Crystal	Space group	System	Theory	Remark	Result
RuNi3	Pm-3m	on the lattice of RuPd3	PET-OMat-S (machine-learned potential)	-	modulus of rigidity (Hill average) 34.23 GPa; modulus of elasticity (Hill average) 82.20 GPa; elastic constant C11 80.67 GPa; elastic constant C12 28.36 GPa; elastic constant C44 40.97 GPa; VRH Poisson's ratio 0.201
Na2Te5	C2/m, #12	-	DFT (LDA)	doubtful: it includes the strain energy of another functional's geometry	formation enthalpy -0.3 eV/atom
CuIr2Hf	P4/mmm, #123	-	RPA@r2SCAN	-	formation enthalpy -0.6 eV/atom
Al7P6Sb	Cm, #8	under an applied pressure of 0.5 GPa	MACE-MPA-0 (machine-learned potential)	-	average volume per atom 22 A^3/atom